Computed values

DFT-PBEsol run on lutetium hafnium tantalum nitride (LuHf₂Ta₄N₈) (P2/m, no. 10) finished: net moment = 0.0 μB/atom
DFT (r2SCAN) run on Fe12CN2 (C2/c), (110) surface finished: work function = 4.0 eV
DFT-PBEsol run on Hf5Ir3B (P63/mcm), (11-22) surface finished: surface energy = 2.0 J/m2
DFT (r2SCAN) run on Nb-Tc-Os-Al compound NbTcOsAl (F4̄3m, no. 216), (331) surface plane finished: surface energy = 2.9 J/m2
DFT (r2SCAN) run on Ca(BF₄)₂ (I4̄m2, no. 119) finished: net moment = 0.0 μB/atom
RPBE run on Pd₃SiTe₅ (P31m, no. 157), (0001) surface plane finished: adsorption energy of H by RPBE = -0.20 eV
DFT (r2SCAN) run on magnesium vanadium oxide (MgVO₂) (P2/c, no. 13), (101) surface plane finished: surface energy = 1.2 J/m2
DFT (r2SCAN) run on magnesium nickel germanide (MgNi₂Ge) (Pnma, no. 62) finished: density = 6.42 g/cm³, energy above competing phases = 94 meV/atom, cohesive energy = 3.98 eV/atom, states at Fermi level = 0.44 per eV per atom
band alignment (HSE06, as a correction to r²SCAN+rVV10) run on CsLiWS4 (I-4), (100) surface, against: water finished: margin for making hydrogen at pH 7 by HSE06 = 0.09 eV, margin for making oxygen at pH 7 by HSE06 = 1.48 eV, limiting margin for splitting neutral water by HSE06 at the most stable face = 0.09 eV
DFT (r2SCAN) run on strontium zirconium oxide (Sr₂Zr₇O₁₆) (R3̄, no. 148), Heᵢ finished: change of the cell's net moment with one He atom added = 0.00 μB
DFT (r2SCAN) run on cesium nickel palladium telluride (Cs₂Ni₃PdTe₄) (C222, no. 21) (remark: the magnetic order is undecided) finished: largest atomic moment = 0.87 μB, magnetisation = 0.13 T, size of the spin polarisation at Fermi level = 2 %, lead of parallel spins over the best other order = 0.0 meV per magnetic atom
r²SCAN+D4 run on GaSeBr (P3m1), (11-20) surface finished: surface energy = 0.4 J/m2
r²SCAN+rVV10 run on LiCa₂ICl₃F (P1̄, no. 2) finished: net moment = 0.0 μB/atom
band alignment (HSE06, as a correction to r²SCAN) run on Sr5LaAlHf3Ge2O18 (Cm), (110) surface, against: GaN (remark: from the mean of two unlike faces) finished: barrier for electrons from GaN by HSE06 = 2.72 eV, barrier for holes from GaN by HSE06 = 0.49 eV, limiting barrier from GaN by HSE06 = 0.49 eV
DFT (r2SCAN) run on NiAu7In (P312) finished: volume = 17 Å³/atom
r²SCAN+rVV10 run on InAlS2 (C2/c) finished: net moment = 0.0 μB/atom